Relaxed structures from a DFT study of the etch step (*C)2(*CH)CH + Cl(g) → (*C)2(*CH)C• + HCl(g) (Cl• taking H) on diamond(100)-(2×1), with one H on each dimer atom

They can include metastable forms and reference structures, such as a clean host or a free molecule. Learned potentials proposed many of the starting structures, and made any amorphous part.

A slab (C128H32), relaxed in r2SCAN+rVV10 with the first 64 atoms held:
160
Lattice="10.0616 0 0 0 10.0616 0 0 0 25" pbc="T T F"
H 0 0.053 6.001
H 2.515 0.054 6
H 5.031 0.055 6
H 7.546 0.054 6
H 0 2.539 6.028
H 2.516 2.54 6.028
H 5.031 2.541 6.029
H 7.546 2.54 6.028
H 0 5.085 6
H 2.516 5.085 6
H 5.031 5.085 6.001
H 7.546 5.085 6
H 0 7.57 6.028
H 2.517 7.57 6.029
H 5.031 7.57 6.028
H 7.544 7.57 6.029
C 0 0.473 7.012
C 2.515 0.473 7.011
C 5.031 0.474 7.012
C 7.546 0.473 7.011
C 0 2.096 7.029
C 2.515 2.097 7.029
C 5.031 2.097 7.03
C 7.546 2.097 7.029
C 0 5.504 7.012
C 2.515 5.504 7.012
C 5.031 5.504 7.012
C 7.546 5.504 7.012
C 0 7.127 7.03
C 2.516 7.127 7.03
C 5.031 7.127 7.029
C 7.546 7.127 7.03
C 1.258 0.11 7.818
C 3.773 0.11 7.818
C 6.288 0.11 7.818
C 8.804 0.11 7.818
C 1.258 2.446 7.843
C 3.773 2.446 7.844
C 6.289 2.446 7.844
C 8.804 2.446 7.843
C 1.258 5.141 7.818
C 3.773 5.141 7.819
C 6.288 5.141 7.819
C 8.804 5.141 7.818
C 1.258 7.477 7.843
C 3.774 7.477 7.843
C 6.288 7.477 7.843
C 8.804 7.477 7.843
C 1.258 3.808 8.638
C 3.773 3.808 8.638
C 6.289 3.808 8.638
C 8.804 3.808 8.638
C 1.258 8.839 8.638
C 3.773 8.839 8.638
C 6.288 8.839 8.638
C 8.804 8.839 8.638
C 1.258 1.258 8.823
C 3.773 1.258 8.823
C 6.288 1.258 8.823
C 8.804 1.258 8.823
C 1.258 6.289 8.823
C 3.773 6.289 8.824
C 6.288 6.289 8.824
C 8.804 6.289 8.823
C 0 3.809 9.563
C 2.515 3.809 9.563
C 5.031 3.809 9.563
C 7.546 3.809 9.563
C 0 8.839 9.563
C 2.516 8.839 9.563
C 5.031 8.839 9.563
C 7.546 8.839 9.563
C 0 1.261 9.675
C 2.516 1.261 9.675
C 5.031 1.261 9.675
C 7.546 1.261 9.675
C 0 6.292 9.675
C 2.515 6.292 9.675
C 5.031 6.291 9.675
C 7.546 6.292 9.675
C 0 2.556 10.457
C 2.515 2.556 10.457
C 5.031 2.556 10.457
C 7.546 2.556 10.457
C 0 7.587 10.457
C 2.516 7.587 10.457
C 5.031 7.587 10.457
C 7.546 7.587 10.457
C 0 0.009 10.568
C 2.516 0.008 10.568
C 5.031 0.008 10.568
C 7.546 0.008 10.569
C 0 5.039 10.569
C 2.515 5.039 10.569
C 5.031 5.039 10.569
C 7.546 5.039 10.569
C 1.258 2.558 11.308
C 3.773 2.558 11.308
C 6.289 2.558 11.308
C 8.804 2.558 11.308
C 1.258 7.589 11.308
C 3.773 7.589 11.308
C 6.289 7.589 11.308
C 8.804 7.589 11.308
C 1.258 0.009 11.494
C 3.773 0.009 11.494
C 6.289 0.009 11.494
C 8.804 0.009 11.494
C 1.258 5.04 11.494
C 3.773 5.04 11.494
C 6.289 5.04 11.494
C 8.804 5.04 11.494
C 1.258 1.371 12.289
C 3.773 1.371 12.289
C 6.289 1.371 12.289
C 8.804 1.371 12.289
C 1.258 3.707 12.313
C 3.773 3.707 12.313
C 6.289 3.707 12.313
C 8.804 3.707 12.313
C 1.258 6.402 12.289
C 3.773 6.402 12.289
C 6.289 6.402 12.289
C 8.804 6.402 12.289
C 1.258 8.738 12.313
C 3.773 8.738 12.313
C 6.289 8.738 12.313
C 8.804 8.738 12.313
C 0 1.722 13.102
C 2.515 1.721 13.102
C 5.031 1.722 13.102
C 7.546 1.722 13.102
C 0 3.344 13.12
C 2.515 3.344 13.12
C 5.031 3.344 13.12
C 7.546 3.344 13.12
C 0 6.752 13.102
C 2.515 6.752 13.102
C 5.031 6.752 13.103
C 7.546 6.752 13.102
C 0 8.375 13.119
C 2.515 8.375 13.119
C 5.031 8.375 13.12
C 7.546 8.375 13.119
H -0.001 1.281 14.105
H 2.515 1.28 14.104
H 5.031 1.281 14.104
H 7.547 1.281 14.104
H -0.001 3.763 14.131
H 2.515 3.764 14.131
H 5.031 3.763 14.131
H 7.546 3.763 14.131
H 0 6.311 14.105
H 2.515 6.312 14.105
H 5.031 6.312 14.105
H 7.547 6.312 14.105
H -0.001 8.795 14.13
H 2.516 8.795 14.131
H 5.03 8.794 14.131
H 7.546 8.795 14.131

A slab (C128ClH32, net moment 1 μB), relaxed in r2SCAN+rVV10 with the first 64 atoms held:
161
Lattice="10.0616 0 0 0 10.0616 0 0 0 25" pbc="T T F"
H 0 0.053 6.001
H 2.515 0.054 6
H 5.031 0.055 6
H 7.546 0.054 6
H 0 2.539 6.028
H 2.516 2.54 6.028
H 5.031 2.541 6.029
H 7.546 2.54 6.028
H 0 5.085 6
H 2.516 5.085 6
H 5.031 5.085 6.001
H 7.546 5.085 6
H 0 7.57 6.028
H 2.517 7.57 6.029
H 5.031 7.57 6.028
H 7.544 7.57 6.029
C 0 0.473 7.012
C 2.515 0.473 7.011
C 5.031 0.474 7.012
C 7.546 0.473 7.011
C 0 2.096 7.029
C 2.515 2.097 7.029
C 5.031 2.097 7.03
C 7.546 2.097 7.029
C 0 5.504 7.012
C 2.515 5.504 7.012
C 5.031 5.504 7.012
C 7.546 5.504 7.012
C 0 7.127 7.03
C 2.516 7.127 7.03
C 5.031 7.127 7.029
C 7.546 7.127 7.03
C 1.258 0.11 7.818
C 3.773 0.11 7.818
C 6.288 0.11 7.818
C 8.804 0.11 7.818
C 1.258 2.446 7.843
C 3.773 2.446 7.844
C 6.289 2.446 7.844
C 8.804 2.446 7.843
C 1.258 5.141 7.818
C 3.773 5.141 7.819
C 6.288 5.141 7.819
C 8.804 5.141 7.818
C 1.258 7.477 7.843
C 3.774 7.477 7.843
C 6.288 7.477 7.843
C 8.804 7.477 7.843
C 1.258 3.808 8.638
C 3.773 3.808 8.638
C 6.289 3.808 8.638
C 8.804 3.808 8.638
C 1.258 8.839 8.638
C 3.773 8.839 8.638
C 6.288 8.839 8.638
C 8.804 8.839 8.638
C 1.258 1.258 8.823
C 3.773 1.258 8.823
C 6.288 1.258 8.823
C 8.804 1.258 8.823
C 1.258 6.289 8.823
C 3.773 6.289 8.824
C 6.288 6.289 8.824
C 8.804 6.289 8.823
C 0.001 3.808 9.563
C 2.515 3.808 9.564
C 5.03 3.807 9.563
C 7.546 3.807 9.562
C 0 8.84 9.563
C 2.516 8.839 9.564
C 5.031 8.84 9.563
C 7.546 8.839 9.562
C 0 1.261 9.675
C 2.515 1.261 9.675
C 5.031 1.261 9.675
C 7.546 1.261 9.674
C 2.515 6.29 9.675
C 5.032 6.287 9.675
C 7.546 6.286 9.673
C 10.06 6.288 9.675
C 0 2.556 10.456
C 2.515 2.555 10.457
C 5.031 2.555 10.456
C 7.546 2.555 10.456
C 0.002 7.589 10.456
C 2.515 7.586 10.455
C 5.029 7.589 10.455
C 7.546 7.589 10.454
C 0.002 0.009 10.568
C 2.515 0.008 10.568
C 5.029 0.009 10.568
C 7.546 0.01 10.568
C 0 5.037 10.568
C 2.515 5.038 10.569
C 5.031 5.037 10.569
C 7.546 5.036 10.568
C 1.258 2.557 11.308
C 3.773 2.557 11.308
C 6.288 2.557 11.307
C 8.804 2.557 11.307
C 1.259 7.587 11.306
C 3.772 7.587 11.306
C 6.289 7.578 11.3
C 8.803 7.579 11.301
C 1.258 0.009 11.494
C 3.773 0.009 11.494
C 6.289 0.009 11.492
C 8.804 0.009 11.492
C 1.258 5.038 11.495
C 3.773 5.038 11.495
C 6.288 5.036 11.494
C 8.804 5.036 11.494
C 1.257 1.371 12.289
C 3.774 1.371 12.289
C 6.289 1.373 12.288
C 8.804 1.373 12.288
C 1.257 3.705 12.313
C 3.774 3.705 12.313
C 6.289 3.704 12.312
C 8.804 3.704 12.312
C 1.257 6.401 12.288
C 3.774 6.401 12.288
C 6.288 6.398 12.286
C 8.804 6.398 12.286
C 1.257 8.737 12.312
C 3.774 8.738 12.312
C 6.289 8.745 12.309
C 8.804 8.745 12.31
C -0.001 1.719 13.104
C 2.516 1.72 13.103
C 5.032 1.718 13.104
C 7.546 1.718 13.104
C 0 3.342 13.12
C 2.515 3.343 13.12
C 5.031 3.341 13.12
C 7.546 3.34 13.12
C 2.515 6.752 13.102
C 5.032 6.754 13.101
C 7.546 6.754 13.098
C 10.06 6.753 13.101
C 2.516 8.374 13.119
C 5.032 8.375 13.116
C 7.545 8.37 13.084
C 10.06 8.374 13.116
H 2.516 1.281 14.105
H 5.041 1.276 14.104
H 7.544 1.271 14.101
H 10.054 1.278 14.104
H 2.515 3.761 14.13
H 5.033 3.759 14.131
H 7.546 3.758 14.13
H 10.06 3.76 14.13
H 2.515 6.314 14.104
H 5.037 6.321 14.105
H 7.545 6.34 14.109
H 10.057 6.318 14.104
H 2.516 8.793 14.129
H 5.054 8.795 14.124
H 7.536 8.806 14.128
H 10.044 8.795 14.125
Cl 7.336 9.337 15.988

A slab (C128ClH32, net moment 1 μB), relaxed in r2SCAN+rVV10 with the first 64 atoms held:
161
Lattice="10.0616 0 0 0 10.0616 0 0 0 25" pbc="T T F"
H 0 0.053 6.001
H 2.515 0.054 6
H 5.031 0.055 6
H 7.546 0.054 6
H 0 2.539 6.028
H 2.516 2.54 6.028
H 5.031 2.541 6.029
H 7.546 2.54 6.028
H 0 5.085 6
H 2.516 5.085 6
H 5.031 5.085 6.001
H 7.546 5.085 6
H 0 7.57 6.028
H 2.517 7.57 6.029
H 5.031 7.57 6.028
H 7.544 7.57 6.029
C 0 0.473 7.012
C 2.515 0.473 7.011
C 5.031 0.474 7.012
C 7.546 0.473 7.011
C 0 2.096 7.029
C 2.515 2.097 7.029
C 5.031 2.097 7.03
C 7.546 2.097 7.029
C 0 5.504 7.012
C 2.515 5.504 7.012
C 5.031 5.504 7.012
C 7.546 5.504 7.012
C 0 7.127 7.03
C 2.516 7.127 7.03
C 5.031 7.127 7.029
C 7.546 7.127 7.03
C 1.258 0.11 7.818
C 3.773 0.11 7.818
C 6.288 0.11 7.818
C 8.804 0.11 7.818
C 1.258 2.446 7.843
C 3.773 2.446 7.844
C 6.289 2.446 7.844
C 8.804 2.446 7.843
C 1.258 5.141 7.818
C 3.773 5.141 7.819
C 6.288 5.141 7.819
C 8.804 5.141 7.818
C 1.258 7.477 7.843
C 3.774 7.477 7.843
C 6.288 7.477 7.843
C 8.804 7.477 7.843
C 1.258 3.808 8.638
C 3.773 3.808 8.638
C 6.289 3.808 8.638
C 8.804 3.808 8.638
C 1.258 8.839 8.638
C 3.773 8.839 8.638
C 6.288 8.839 8.638
C 8.804 8.839 8.638
C 1.258 1.258 8.823
C 3.773 1.258 8.823
C 6.288 1.258 8.823
C 8.804 1.258 8.823
C 1.258 6.289 8.823
C 3.773 6.289 8.824
C 6.288 6.289 8.824
C 8.804 6.289 8.823
C 0.001 3.807 9.563
C 2.515 3.808 9.563
C 5.03 3.808 9.563
C 7.546 3.807 9.562
C 0 8.839 9.563
C 2.516 8.839 9.563
C 5.031 8.839 9.563
C 7.546 8.839 9.562
C 0 1.261 9.674
C 2.515 1.26 9.675
C 5.031 1.261 9.675
C 7.546 1.261 9.674
C -0.001 6.287 9.674
C 2.515 6.29 9.675
C 5.032 6.288 9.675
C 7.546 6.286 9.673
C 0 2.555 10.456
C 2.515 2.555 10.456
C 5.03 2.556 10.456
C 7.546 2.555 10.456
C 0.002 7.589 10.454
C 2.516 7.587 10.455
C 5.029 7.589 10.455
C 7.546 7.589 10.454
C 0.001 0.009 10.567
C 2.515 0.009 10.568
C 5.029 0.009 10.568
C 7.546 0.01 10.568
C 0 5.037 10.568
C 2.515 5.038 10.569
C 5.031 5.037 10.569
C 7.546 5.037 10.568
C 1.257 2.557 11.308
C 3.773 2.557 11.307
C 6.288 2.557 11.306
C 8.804 2.556 11.306
C 1.258 7.586 11.305
C 3.773 7.587 11.306
C 6.29 7.58 11.301
C 8.804 7.579 11.299
C 1.258 0.009 11.494
C 3.773 0.009 11.494
C 6.289 0.009 11.493
C 8.804 0.009 11.491
C 1.258 5.038 11.495
C 3.773 5.038 11.494
C 6.288 5.037 11.494
C 8.805 5.036 11.494
C 1.257 1.371 12.289
C 3.773 1.371 12.289
C 6.289 1.373 12.287
C 8.803 1.373 12.287
C 1.257 3.705 12.313
C 3.773 3.705 12.312
C 6.289 3.704 12.312
C 8.804 3.704 12.312
C 1.257 6.401 12.288
C 3.774 6.402 12.288
C 6.289 6.399 12.286
C 8.804 6.399 12.285
C 1.257 8.738 12.311
C 3.774 8.737 12.311
C 6.289 8.744 12.31
C 8.804 8.743 12.306
C 2.515 1.72 13.103
C 5.031 1.719 13.103
C 7.546 1.718 13.104
C 10.06 1.717 13.105
C -0.001 3.341 13.12
C 2.515 3.342 13.119
C 5.031 3.342 13.119
C 7.546 3.34 13.119
C 2.515 6.752 13.101
C 5.033 6.753 13.101
C 7.547 6.755 13.097
C 10.06 6.754 13.1
C 2.515 8.375 13.118
C 5.033 8.375 13.117
C 7.549 8.372 13.09
C 10.06 8.375 13.113
H 2.514 1.281 14.104
H 5.037 1.279 14.104
H 7.55 1.271 14.1
H 10.05 1.274 14.104
H 2.516 3.761 14.13
H 5.032 3.76 14.13
H 7.546 3.758 14.129
H 10.059 3.76 14.13
H 2.515 6.314 14.103
H 5.035 6.317 14.103
H 7.549 6.336 14.107
H 10.054 6.324 14.105
H 2.514 8.794 14.127
H 5.045 8.796 14.125
H 7.567 8.81 14.122
H 10.035 8.798 14.121
Cl 8.001 9.447 15.996

A slab (C128ClH32, net moment 1 μB), relaxed in r2SCAN+rVV10 with the first 64 atoms held:
161
Lattice="10.0616 0 0 0 10.0616 0 0 0 25" pbc="T T F"
H 0 0.053 6.001
H 2.515 0.054 6
H 5.031 0.055 6
H 7.546 0.054 6
H 0 2.539 6.028
H 2.516 2.54 6.028
H 5.031 2.541 6.029
H 7.546 2.54 6.028
H 0 5.085 6
H 2.516 5.085 6
H 5.031 5.085 6.001
H 7.546 5.085 6
H 0 7.57 6.028
H 2.517 7.57 6.029
H 5.031 7.57 6.028
H 7.544 7.57 6.029
C 0 0.473 7.012
C 2.515 0.473 7.011
C 5.031 0.474 7.012
C 7.546 0.473 7.011
C 0 2.096 7.029
C 2.515 2.097 7.029
C 5.031 2.097 7.03
C 7.546 2.097 7.029
C 0 5.504 7.012
C 2.515 5.504 7.012
C 5.031 5.504 7.012
C 7.546 5.504 7.012
C 0 7.127 7.03
C 2.516 7.127 7.03
C 5.031 7.127 7.029
C 7.546 7.127 7.03
C 1.258 0.11 7.818
C 3.773 0.11 7.818
C 6.288 0.11 7.818
C 8.804 0.11 7.818
C 1.258 2.446 7.843
C 3.773 2.446 7.844
C 6.289 2.446 7.844
C 8.804 2.446 7.843
C 1.258 5.141 7.818
C 3.773 5.141 7.819
C 6.288 5.141 7.819
C 8.804 5.141 7.818
C 1.258 7.477 7.843
C 3.774 7.477 7.843
C 6.288 7.477 7.843
C 8.804 7.477 7.843
C 1.258 3.808 8.638
C 3.773 3.808 8.638
C 6.289 3.808 8.638
C 8.804 3.808 8.638
C 1.258 8.839 8.638
C 3.773 8.839 8.638
C 6.288 8.839 8.638
C 8.804 8.839 8.638
C 1.258 1.258 8.823
C 3.773 1.258 8.823
C 6.288 1.258 8.823
C 8.804 1.258 8.823
C 1.258 6.289 8.823
C 3.773 6.289 8.824
C 6.288 6.289 8.824
C 8.804 6.289 8.823
C 0 3.807 9.562
C 2.515 3.808 9.563
C 5.03 3.808 9.563
C 7.546 3.807 9.562
C 0 8.839 9.563
C 2.516 8.839 9.563
C 5.031 8.839 9.563
C 7.546 8.839 9.562
C 0 1.26 9.674
C 2.515 1.26 9.675
C 5.031 1.26 9.675
C 7.546 1.26 9.674
C 0 6.287 9.674
C 2.515 6.289 9.674
C 5.032 6.288 9.675
C 7.546 6.286 9.673
C 0 2.555 10.455
C 2.515 2.555 10.455
C 5.03 2.556 10.455
C 7.546 2.556 10.455
C 0.001 7.589 10.454
C 2.516 7.587 10.455
C 5.03 7.588 10.455
C 7.546 7.589 10.454
C 0.001 0.009 10.567
C 2.516 0.009 10.568
C 5.03 0.009 10.568
C 7.546 0.01 10.568
C 0 5.037 10.568
C 2.515 5.038 10.568
C 5.031 5.038 10.568
C 7.547 5.037 10.568
C 1.257 2.557 11.306
C 3.773 2.557 11.307
C 6.288 2.557 11.306
C 8.804 2.556 11.306
C 1.258 7.585 11.304
C 3.773 7.587 11.305
C 6.289 7.583 11.303
C 8.804 7.581 11.3
C 1.257 0.008 11.493
C 3.773 0.008 11.493
C 6.289 0.009 11.493
C 8.804 0.008 11.492
C 1.258 5.038 11.494
C 3.773 5.038 11.494
C 6.288 5.037 11.494
C 8.804 5.037 11.494
C 1.256 1.371 12.288
C 3.773 1.371 12.288
C 6.289 1.372 12.287
C 8.803 1.372 12.286
C 1.257 3.704 12.311
C 3.773 3.705 12.311
C 6.289 3.705 12.311
C 8.804 3.704 12.311
C 1.257 6.401 12.286
C 3.773 6.402 12.287
C 6.29 6.401 12.286
C 8.804 6.4 12.285
C 1.256 8.739 12.31
C 3.773 8.737 12.31
C 6.29 8.742 12.31
C 8.804 8.741 12.305
C 2.515 1.719 13.102
C 5.031 1.719 13.101
C 7.547 1.718 13.103
C 10.06 1.717 13.104
C -0.001 3.34 13.119
C 2.515 3.342 13.118
C 5.031 3.342 13.118
C 7.547 3.34 13.118
C 2.515 6.753 13.1
C 5.032 6.753 13.1
C 7.548 6.755 13.099
C 10.06 6.756 13.1
C 2.514 8.375 13.116
C 5.032 8.375 13.116
C 7.55 8.376 13.104
C 10.059 8.376 13.11
H 2.512 1.28 14.103
H 5.036 1.28 14.102
H 7.557 1.271 14.1
H 10.047 1.272 14.101
H 2.514 3.76 14.128
H 5.032 3.76 14.129
H 7.548 3.756 14.129
H 10.059 3.758 14.129
H 2.514 6.315 14.102
H 5.034 6.316 14.102
H 7.55 6.329 14.105
H 10.058 6.324 14.104
H 2.51 8.794 14.125
H 5.038 8.795 14.124
H 7.577 8.811 14.119
H 10.031 8.804 14.118
Cl 8.533 9.679 16.001

A slab (C128H31, net moment 1 μB), relaxed in r2SCAN+rVV10 with the first 64 atoms held:
159
Lattice="10.0616 0 0 0 10.0616 0 0 0 25" pbc="T T F"
H 0 0.053 6.001
H 2.515 0.054 6
H 5.031 0.055 6
H 7.546 0.054 6
H 0 2.539 6.028
H 2.516 2.54 6.028
H 5.031 2.541 6.029
H 7.546 2.54 6.028
H 0 5.085 6
H 2.516 5.085 6
H 5.031 5.085 6.001
H 7.546 5.085 6
H 0 7.57 6.028
H 2.517 7.57 6.029
H 5.031 7.57 6.028
H 7.544 7.57 6.029
C 0 0.473 7.012
C 2.515 0.473 7.011
C 5.031 0.474 7.012
C 7.546 0.473 7.011
C 0 2.096 7.029
C 2.515 2.097 7.029
C 5.031 2.097 7.03
C 7.546 2.097 7.029
C 0 5.504 7.012
C 2.515 5.504 7.012
C 5.031 5.504 7.012
C 7.546 5.504 7.012
C 0 7.127 7.03
C 2.516 7.127 7.03
C 5.031 7.127 7.029
C 7.546 7.127 7.03
C 1.258 0.11 7.818
C 3.773 0.11 7.818
C 6.288 0.11 7.818
C 8.804 0.11 7.818
C 1.258 2.446 7.843
C 3.773 2.446 7.844
C 6.289 2.446 7.844
C 8.804 2.446 7.843
C 1.258 5.141 7.818
C 3.773 5.141 7.819
C 6.288 5.141 7.819
C 8.804 5.141 7.818
C 1.258 7.477 7.843
C 3.774 7.477 7.843
C 6.288 7.477 7.843
C 8.804 7.477 7.843
C 1.258 3.808 8.638
C 3.773 3.808 8.638
C 6.289 3.808 8.638
C 8.804 3.808 8.638
C 1.258 8.839 8.638
C 3.773 8.839 8.638
C 6.288 8.839 8.638
C 8.804 8.839 8.638
C 1.258 1.258 8.823
C 3.773 1.258 8.823
C 6.288 1.258 8.823
C 8.804 1.258 8.823
C 1.258 6.289 8.823
C 3.773 6.289 8.824
C 6.288 6.289 8.824
C 8.804 6.289 8.823
C 0 3.809 9.563
C 2.515 3.808 9.563
C 5.031 3.809 9.563
C 7.546 3.809 9.563
C 0 8.84 9.563
C 2.516 8.839 9.563
C 5.031 8.84 9.563
C 7.546 8.84 9.563
C 0 1.261 9.675
C 2.516 1.261 9.675
C 5.031 1.261 9.675
C 7.546 1.261 9.675
C 0 6.291 9.675
C 2.515 6.292 9.675
C 5.031 6.291 9.675
C 7.546 6.291 9.675
C 0 2.556 10.457
C 2.515 2.556 10.457
C 5.031 2.556 10.457
C 7.546 2.556 10.457
C 0.002 7.587 10.456
C 2.516 7.587 10.457
C 5.029 7.587 10.456
C 7.546 7.587 10.456
C 0 0.009 10.569
C 2.515 0.008 10.569
C 5.031 0.009 10.569
C 7.546 0.009 10.569
C 0 5.039 10.569
C 2.515 5.039 10.569
C 5.031 5.038 10.569
C 7.546 5.039 10.57
C 1.258 2.558 11.308
C 3.773 2.558 11.308
C 6.289 2.559 11.308
C 8.804 2.559 11.308
C 1.258 7.589 11.308
C 3.773 7.589 11.308
C 6.286 7.585 11.306
C 8.807 7.585 11.305
C 1.258 0.009 11.494
C 3.773 0.009 11.494
C 6.288 0.012 11.494
C 8.805 0.011 11.494
C 1.258 5.039 11.494
C 3.773 5.039 11.494
C 6.288 5.039 11.496
C 8.804 5.039 11.495
C 1.258 1.371 12.289
C 3.773 1.371 12.289
C 6.289 1.372 12.288
C 8.804 1.372 12.288
C 1.258 3.707 12.313
C 3.773 3.707 12.314
C 6.289 3.706 12.314
C 8.804 3.706 12.314
C 1.258 6.402 12.289
C 3.773 6.402 12.289
C 6.286 6.4 12.29
C 8.807 6.4 12.29
C 1.257 8.738 12.313
C 3.773 8.738 12.314
C 6.289 8.748 12.32
C 8.804 8.748 12.32
C 7.546 8.35 13.045
C 0 1.721 13.103
C 2.515 1.721 13.103
C 5.031 1.721 13.102
C 7.546 1.719 13.103
C 0 3.344 13.12
C 2.516 3.344 13.12
C 5.031 3.344 13.12
C 7.546 3.343 13.121
C 0.001 6.752 13.104
C 2.515 6.752 13.103
C 5.03 6.752 13.103
C 7.546 6.76 13.103
C 0.002 8.374 13.124
C 2.515 8.375 13.12
C 5.029 8.374 13.125
H 2.515 1.28 14.105
H 5.033 1.279 14.104
H 7.547 1.27 14.101
H 10.059 1.28 14.104
H 0 3.762 14.131
H 2.516 3.763 14.131
H 5.031 3.762 14.131
H 7.546 3.762 14.132
H 0.001 6.311 14.105
H 2.515 6.312 14.105
H 5.031 6.311 14.105
H 7.546 6.334 14.112
H 0.002 8.791 14.135
H 2.516 8.794 14.131
H 5.027 8.789 14.136
